Computed values

Calculations on LiAg7Hg3Sn4TcTe8Se8 [P1, No. 1] with r2SCAN+rVV10 yield a modulus of elasticity in shear of 11 GPa and a Young modulus of 30 GPa. Calculations on WC-type TaC [P-6m2, No. 187] with r²SCAN yield a total magnetic moment per atom of 0.3 μ_B/atom. Calculations on ZnTaNbO6 [C2/m, No. 12] with r2SCAN0 yield a volume per atom of 11 Å³ per atom. Calculations on Pt2FeGa [I4/mmm, No. 139] with r²SCAN yield a bulk elastic modulus of 210 GPa.